DFT results

* AgCd₃Nb₆ (Amm2, orthorhombic): r2SCAN meta-GGA density ρ 8.867 g/cm^3, avg. NN distance r_NN 2.836 angstrom, lattice parameter along the a axis 4.791 angstrom, unit-cell parameter b 4.788 angstrom, unit-cell edge length c 16.37 angstrom, average distance d_avg from Nb to the 8 nearest atoms 2.854 angstrom
* GaInS₂ (R3m, rhombohedral): DFT-LDA computed band gap 0.89 eV
* LaLuAg2Cu2Zn6 (Imm2), +0.8% biaxial strain in the (010) plane: DFT (PBEsol) (remark: without LO-TO splitting) highest-frequency Γ mode without LO–TO splitting 239 cm-1
* FeInMn₂ (F4̄3m, cubic): HSE06 hybrid DFT (remark: not the ground state) DOS within ~0.2 eV of E_F 0.350 states/eV per atom, spin polarisation near the Fermi level -42.22 %, highest spin magnetic moment among all atomic sites 4.419 μ_B
* ClO₃ScSr₂ (P4/nmm, tetragonal), uniaxial strain ∥ [110]: -3%: r2SCANh computed minimum direct band gap 5.526 eV
* Ca₂Ga₂In (Immm, orthorhombic): DFT (PBEsol) formation energy -0.45 eV atom⁻¹
* Mg5CdO6 (P-3m1): PET-OMAD-S (machine-learned potential) volume per atom 10.0 Å^3/atom
* CaMoO₈SrW (I4̄, tetragonal): HSE06 hybrid DFT lowest q = 0 optical phonon frequency ν_opt (minus sign if imaginary) 88.42 cm-1